Si_1 on Rh(100) by transition-state theory on PBEsol with r2SCAN+rVV10's prefactor (remark: the same calculation in r2SCAN+rVV10 missed its lab check on barriers) -> single-path hopping rate in the most favorable direction at 25 °C 8.9e-11 s⁻¹, single-path hopping rate in the most favorable direction at 100 °C 3.7e-06 s⁻¹, single-path hopping rate in the most favorable direction at 250 °C 0.68 s⁻¹, single-path hopping rate in the most favorable direction at 400 °C 560 s⁻¹
diamond cubic elemental silicon [#227], In-Ni pair (In_Si–Ni_i), charge state +1 by r²SCAN (remark: such values missed their lab check; one k-point can split like atoms by about 0.3 eV; the frozen core may make Si's shifts 10 to 20% too large) -> initial-state chemical shift of the Si 2p binding energy with respect to the defect-free host, averaged over 2 atoms located 2.2 Å from the center of the defect 0.36 eV, defect-induced change in the 2p binding energy of one silicon atom 3.0 Å from the center of the defect (initial-state model, relative to the perfect crystal) -0.16 eV, initial-state chemical shift of the Si 2p binding energy with respect to the defect-free host, averaged over 2 atoms located 3.1 Å from the center of the defect 0.41 eV, defect-induced change in the 2p binding energy of one silicon atom 3.5 Å from the center of the defect (initial-state model, relative to the perfect crystal) 0.58 eV, initial-state chemical shift of the silicon 2p binding energy, referenced to the perfect host, for the atom with the 3rd highest value among 3 distinct kinds located 3.6 Å from the centre of the defect -0.08 eV, Si 2p BE shift vs. defect-free bulk in the initial-state approximation (single atom 3.6 Å from the defect centre, 2nd highest in value of 3 environments at this distance) 0.16 eV